Calculated properties

Crystal & Space group & Functional & E_surf [J m⁻²] \\
\hline
Bi6Ti3WO18(1 -1 3) surface & P1 & r²SCAN & 0.82 \\
Ba5Bi2O2(1 0 1) surface & P4/mmm & r²SCAN & 0.48 \\